Computed values

Crystal & Theory & Remark & Thermochemical threshold energy at 0 K [eV] \\
\hline
the gas-phase dissociative electron attachment e⁻ + IrO2Cl → IrOCl + O⁻ & PBE0-D3(BJ)//ωB97X-D3(BJ) & not checked against measurements & 3.40 \\
gas-phase ion-pair formation e⁻ + BMe(NEtMe) → BMe⁺ + NEtMe⁻ + e⁻ & ωB97M-V//ωB97X-D3(BJ) & not checked against measurements & 12.21 \\